DFT results

With transition-state theory on r2SCAN+rVV10, we obtain for the reaction Ru(PhEt)(Et-chd) → Ru(PhEt)* + Et-chd (Ru(PhEt)(Et-chd) = (1-ethyl-1,4-cyclohexadiene)(ethylbenzene)ruthenium) at a full inhibitor layer of acetic acid (bound by AcOH + OH* → C2H3O2* + H2O; 3.4 per nm²) on amorphous SiO2 with 4.1 OH per nm² (1.45 nm² cell, gas at 10 Pa) (remark: not checked against measurements; from a constrained structure, not a true saddle; one patch of a glass that a learned potential made; the constraint may raise the top; the slab has a lower form; the true top may be higher; with estimated vibrations) a log10(A / s⁻¹) for the reaction from the adsorbed state at 250 °C of 13.1 and a base-10 logarithm of the unimolecular rate constant from the adsorbed state in s⁻¹ at 250 °C of -16.9. With rev-vdW-DF2, we obtain for MoN(CO)2* dissociation to MoN(CO)* + CO* on β-Mo2N(001) (Mo/N termination) (remark: this method puts whole depositions too far uphill) a reaction energy at infinite separation of the adsorbed species of 0.17 eV. With r2SCAN ΔSCF on HSE06 geometries, we obtain for an O atom (bonded to 2 Si at 1.61 to 1.65 Å with an angle of 148°; 2.2 Å from the defect's centre; 1.1 Å into the amorphous SiO2 from the Si0.75Ge0.25/SiO2 interface at the channel's upper face) at an O vacancy (charge 0; at the Si0.75Ge0.25/SiO2 interface at the channel's upper face) in a stack of HfO2/SiO2/Si0.75Ge0.25(001) (channel strained to Si) (remark: atoms' shifts narrowly missed their lab check; one small model of the interface; the alloy is an ordered stand-in) an O 1s BE shift vs. the same atom without the defect of -0.09 eV. Calculations on tetrakis(dimethylamido)molybdenum adsorbed on a full inhibitor layer of acetic acid (bound by AcOH + NH2* → C2H3O2* + NH3; 4.3 per nm²) on a-Si3N4 slab terminated by NH2 (4.3 nm⁻²) and NH (4.3 nm⁻²) (1.16 nm² periodic slab, gas held at 10 Pa) with transition-state theory on r2SCAN+rVV10 (remark: not checked against measurements; one patch of a glass that a learned potential made; the slab has a lower form; with estimated vibrations) yield a common logarithm of the fraction of sites occupied by the intact molecule at equilibrium at 250 °C, disregarding reactions of -8.9. With r2SCAN ΔSCF, we obtain for an O atom (of a hydroxyl; neighbours Ga at 1.87 Å (which has 4 O), Ga at 2.05 Å (5 O); H at 0.997 Å; 1.0 Å from the defect) at interstitial H (charge +1; as a hydroxyl; nearest metals Ga at 2.2 Å, Ga at 2.5 Å, Ga at 2.7 Å, In at 2.8 Å and Ga at 3.3 Å) in amorphous In-Ga-Zn-O (In:Ga:Zn = 2:2:1) (remark: a learned potential made the glass; without the cell's charged background, about 0.2 eV higher per unit of positive charge) a ΔBE(O 1s) relative to the O mean in the defect-free film of 1.30 eV. With r2SCAN on HSE06 geometries, we obtain for Si_In–N_O in cubic In2O3 (charge +3, spin 1/2, on the In site with 6 O at a mean 2.19 Å, about C1 symmetry, nucleus: In with 5 O at 2.12 to 2.15 Å, 3.0 Å from the atom with the most spin) an e²Qq/h of ¹¹⁵In of 232 MHz and a spin density integrated over the atom's Voronoi cell of 0.000 electrons. Calculations on an O atom (neighbours Ga at 2.11 Å (which has 5 O), Ga at 2.13 Å (5 O), Ga at 2.24 Å (6 O); H at 0.979 Å; 0.98 Å from the defect) at interstitial H (charge 0; as a hydroxyl; nearest metals Ga at 2.2 Å, Ga at 2.6 Å, Ga at 2.7 Å, Ga at 2.7 Å and Ga at 2.7 Å) in amorphous Ga2O3 with LAK on r2SCAN geometries (remark: not checked against measurements; a learned potential made the glass; this form is never the stable one in HSE06) yield an isotropic component of the ¹⁷O hyperfine tensor of -39.2 MHz, a ¹⁷O hyperfine coupling Axx (smallest-magnitude principal value) of -27.8 MHz, an intermediate-magnitude ¹⁷O A-tensor principal component of -28.1 MHz and a principal value of A(¹⁷O) with the largest magnitude of -61.8 MHz. Calculations on the reaction RuO(OH)* → RuO2* + H* on Ru(10-15) with harmonic transition-state theory on RPBE//rev-vdW-DF2 yield a log10 k_fwd (s⁻¹) at 200 °C of 5.9, a log10 k_fwd (s⁻¹) at 300 °C of 7.2, a log10 k_fwd (s⁻¹) at 400 °C of 8.1 and a common logarithm of the rate constant of the back reaction in s⁻¹ per site, at 300 °C and unit coverages of 3.9. Calculations on In replacing one Si atom near the interface of the SiO2/Si(001) stack after H addition (d_int = 3.6 Å (in Si, from interface #1)) with HISS (remark: one site in one model; shallow levels aren't counted) yield a thermodynamically stable charge state across the entire band gap of Si of 0.00 e. With optB86b-vdW, we obtain for a parallel bilayer of MoS2 sliding from AbA BcB to AbA CaC stacking (at -1% biaxial strain, sites lettered from the bottom, anions in capitals) (remark: not checked against measurements; sensitive to the choice of valence shells) a γDW (shear, Frenkel-Kontorova) of 0.956 eV/nm, a tensile domain wall energy γDW from the Frenkel-Kontorova model of 1.542 eV/nm and a width of a tensile stacking boundary according to the Frenkel-Kontorova model of 6.61 nm. With HISS + transition-state theory with a kT/h prefactor, we obtain for a dangling bond of O3≡Ge• type near the Ge(001)/GeO2 interface (3.7 Å into the amorphous GeO2 from interface 2, total charge 0, reaction: Ge-H + H′2 → Ge-H′ + HH′) (remark: one path at one site in one model; the products have a lower arrangement; not checked against measurements) a log10(k_rev/s⁻¹) with zero-point energy correction at 125 °C of -26.3 and a log10(k_rev/s⁻¹) with zero-point energy correction at 400 °C of -10.0. Calculations on a C atom (in C3H9Si; bonded to 3 H and Si; one of 3 alike) of reacted SiMe3Cl (split into C3H9Si (on O) and Cl (on Hf)) on hydroxylated monoclinic HfO2(001), with 7.6 bridging OH per nm² (coverage 0.95 per nm²) with r2SCAN+rVV10 (remark: other products may be lower) yield a d_min(C–H) of 1.09 angstrom, a largest bonded C–H distance of 1.10 angstrom, a length of the C–Si bond of 1.87 angstrom and a height along the surface normal, measured from the adsorbate-free slab's topmost heavy atom of 1.7 angstrom. Calculations on W_i in rutile GeO2 in P42/mnm with r2SCAN meta-GGA (remark: this charge state isn't settled) yield a W–O nearest-neighbour bond length for charge +3 of 1.89 angstrom and a W–O nearest-neighbour bond length for charge +2 of 1.94 angstrom. With harmonic transition-state theory on optB88-vdW//rev-vdW-DF2, we obtain for Al(C2H5)2F* dissociation to Al(C2H5)2* + F* on the CoAl(110) surface exposing both Al and Co (remark: the same calculation in rev-vdW-DF2 missed its lab check on barriers; further bonds break past the saddle) a log10 k_fwd (s⁻¹) at 200 °C of 6.3, a log10 k_fwd (s⁻¹) at 300 °C of 7.5, a log10 k_fwd (s⁻¹) at 400 °C of 8.4, a common logarithm of the rate constant of the back reaction in s⁻¹ per site, at 300 °C and unit coverages of 12.4 and a log10 of the reaction probability per gas-surface collision at 300 °C of 0.0. Calculations on the aqueous equilibrium [FeF(H2O)5]⁺ + F⁻ ⇌ [FeF2(H2O)4] + H2O with r2SCAN-D4/SMD//B3LYP-D4 with 12 explicit outer waters (remark: the same calculation in ωB97M-V/SMD missed its lab check; the method's mean absolute error on like measurements is 1.9 log units) yield a log10 of the complex formation constant at 25 °C of 0.1. With ωB97M-V/SMD//B3LYP-D4, we obtain for the cleavage of the Si–Si bond in the Si cluster model SiH2(OH)-SiH3 by aqueous OH⁻ (associative attack at 1 molar etchant, with 3 more water molecules included explicitly) (remark: this method missed its lab check) a reactant-complex free energy at 25 °C, referenced to the free reactants of -9.9 kJ mol⁻¹, an activation free energy from the separated reactants to the first transition state (Si–O bond formation) at 25 °C of 40.1 kJ mol⁻¹, a ΔG(INT1, adduct) at 25 °C relative to separated reactants of 11.6 kJ mol⁻¹, a Gibbs free energy of TS2 (Si–Si bond cleavage) relative to the separated reactants at 25 °C of 16.9 kJ mol⁻¹, a G(INT2) − G(separated reactants) at 25 °C (bond broken, new group on the center) of -14.7 kJ mol⁻¹ and a TS3 free energy referenced to the free reactants (H transfer, 25 °C) of -12.1 kJ mol⁻¹. Calculations on an O vacancy with added H near the interface of orthorhombic Hf0.5Zr0.5O2(100) on amorphous SiO2 (in orthorhombic Hf0.5Zr0.5O2, 0.7 Å from interface 1) with r2SCAN meta-GGA (remark: one site in one model; not checked against measurements) yield a binding energy (positive if bound) relative to interstitial H 6.2 Å into the orthorhombic Hf0.5Zr0.5O2 (Fermi level at the CBM of orthorhombic Hf0.5Zr0.5O2) of 0.71 eV. With r2SCAN meta-GGA, we obtain for the 13 O atoms (those within 4 Å of the defect) at an O vacancy holding one H (charge +1; as H on metal; the missing O was bonded to 2 In, 1 Ga and 1 Zn; nearest metals In at 2.1 Å, Zn at 2.2 Å, Ga at 2.2 Å, In at 2.8 Å and Ga at 3.3 Å) in melt-quenched amorphous InGaZnO4 (quench rate 3 K/ps) (remark: not checked against measurements; a learned potential made the glass; includes a lasting rearrangement of the glass; without the cell's charged background, about 0.2 eV higher per unit of positive charge) an average initial-state O 1s BE shift vs. the same atoms in the defect-free cell of -0.01 eV. Calculations on the reaction O-H* + Si2H6 → O-SiH2(SiH3)* + H2 on amorphous Si2N2O with 1.7 NH2, 3.4 OH and 3.4 NH per nm² (1.18 nm² cell) with rev-vdW-DF2//r2SCAN+rVV10 (remark: r2SCAN+rVV10 missed its lab check on barriers; its edge-sharing tetrahedra may be unusually reactive; one patch of a glass that a learned potential made; the slab has a lower form) yield an activation energy from the adsorbed state of 1.38 eV and an energy of the transition state with respect to the separated reactants of 0.96 eV. With r2SCAN on HSE06 geometries, we obtain for H_i–P_C in 4H-SiC in P63mc (4H polytype, charge +1, spin 1/2, on the hexagonal site of C, about Cs symmetry, nucleus: C with 4 Si at 1.86 to 1.90 Å, 4.8 Å from the atom with the most spin) (remark: this charge is never the stable one) a spin density integrated over the atom's Voronoi cell of 0.028 electrons. Calculations on a vacancy of Y in cubic Y2O3 in Ia-3 (charge +2, spin 3/2, on the Y site with 6 O at a mean 2.28 Å, about C2 symmetry, nucleus: O with 3 Y at 2.28 to 2.40 Å, with the most spin, mean of 2 alike) with HSE06 hybrid DFT (remark: the state is in doubt; the ground state is unsure) yield a Fermi contact hyperfine coupling a_iso of ¹⁷O of -13.8 MHz, an anisotropic part b of the ¹⁷O hyperfine interaction (A∥ = a_iso + 2b) of -42.7 MHz, an oxygen-17 quadrupole coupling constant (QCC) of -16.6 MHz, an EFG asymmetry (Vxx − Vyy)/Vzz of 0.01, a spin density integrated over the atom's Voronoi cell of 0.907 electrons and a PAW-sphere s spin population of the atom of 0.012 electrons. Calculations on the breakup of surface-bound SiClF3 into surface-bound SiF3 and Cl fragments on (021)-oriented, Si-terminated C49 TiSi2 (crystal axes chosen so that a < c < b) with harmonic transition-state theory on rev-vdW-DF2 (remark: this method missed its lab check on barriers; the saddle is mainly another motion than the bond's breaking) yield a log10 k_fwd (s⁻¹) at 200 °C of 7.9, a log10 k_fwd (s⁻¹) at 300 °C of 8.6, a log10 k_fwd (s⁻¹) at 400 °C of 9.1, a common logarithm of the rate constant of the back reaction in s⁻¹ per site, at 300 °C and unit coverages of -0.4 and a log10 of the reaction probability per gas-surface collision at 300 °C of -5.3. With ωB97M-V//ωB97X-D3(BJ), we obtain for gaseous Fe(C4H6)(CO)2 (name: (butadiene)dicarbonyliron) (remark: a ground state's spin is unsure) a ground-state multiplicity of 3. With r2SCAN+rVV10, we obtain for (Zn, Hf)-codoped w-GaN with Zn on 8.33% and Hf on 8.33% of cation sites (zero external stress, random alloy modelled by one Ga40Zn4Hf4N48 SQS, no domain walls) (remark: this method missed its lab check) a piezoelectric strain constant d33 of 5.0 pm/V, a piezoelectric strain constant d31 of -2.2 pm/V, a piezoelectric strain constant d15 of -3.4 pm/V and a d33,f of a substrate-clamped film along the c axis of 3.55 pm/V.